DFT results

We ran DFT-PBEsol on BaRhO3 [Pm-3m] and found that its net magnetic moment μ is 0.2 μB per atom. We ran r2SCAN+rVV10 on orthorhombic cobalt phosphoselenide [#31] and found that its cell volume per atom is 15 Å³ per atom. When tetragonal barium cyanamide is calculated with DFT (r2SCAN), the volumetric mass density is 4.51 g/cm³, the formation energy with respect to competing phases is -444 meV/atom and the atomization energy per atom is 5.75 eV/atom. As measured, BaCN2 (orthorhombic, Pn21a or Pnma) has a density of 3.11 g/cm³ (single crystal, X-ray density, X-ray diffraction). We ran r2SCAN+rVV10 on monoclinic Rb2MgSiS4 [#5] and found that its cell volume per atom is 28 Å³ per atom.